{"formula": "PtNiGeSi", "sg": "Pmc21, #26", "case": "(110) face, 9.1 Å thick film", "xc": "PBEsol", "work function [eV]": 4.84}
{"formula": "CdSnSb2", "sg": "R3m, #160", "case": "(11-20) face, 6.9 Å thick film", "xc": "PBEsol", "work function [eV]": 4.80}